r²SCAN on r²SCAN+rVV10 geometries predicts that intact adsorbed SiH(NMe2)3 on OH-terminated α-cristobalite SiO2(101) bearing 4.9 single Si–OH groups per square nanometer (coverage 0.61 per nm²) has a vacuum level (VL) shift due to the adsorbate, referenced to the adsorbate-free surface of -0.45 eV.